Calculated properties

When Al-doped antipolar orthorhombic Pbca HfO₂ with 6.25% Al on the cation sites and 1.56% charge-compensating O vacancies on the O sites (clamped to the polar phase's (111) plane at +2% biaxial strain, in its own lowest orientation, one quasi-random Hf30Al2O63 cell) is calculated with DFT (LDA) (remark: not checked against measurements), the smallest pseudocubic lattice constant is 4.993 angstrom, the second-longest pseudocubic lattice parameter is 5.008 angstrom and the long-axis lattice parameter of the pseudocubic cell is 5.189 angstrom.